Task: estimate the DFT-PBEsol result for an NbOI2-type monolayer of NbOBr2 (in a form with no polar shift, on its own relaxed lattice) (remark: not checked against measurements).
Answer: energy relative to the polar form 9.32 meV per 8-atom cell